Computed values

Compound; Symmetry; System; Functional; Result
monoclinic IrCu; C2/m; (100)-oriented surface, thickness t = 17.1 Å; PBEsol; density of states within about 0.2 eV of the Fermi level 1.207 states/eV per atom
Pb3Sn2Se2Te3; C2/m; (110) surface, 8.3 Å film; PET-OMAD-S (machine-learned potential); surface energy 0.41 J/m2
tetragonal ordered BeSn₀.₅Ge₀.₅P₂; I4̄; point defect Pb_Ge, sublattice concentration 1/4; LDA; "theoretical widest gap near the Fermi level 0.651 eV; theoretical gap between filled and empty levels 0.651 eV"
tetragonal TaTiMo₂Al₁₂; I4/mmm; point defect Ta_Mo×, 32-site supercell; rev-vdW-DF2; density of states within about 0.4 eV of the Fermi level 0.300 states/eV per atom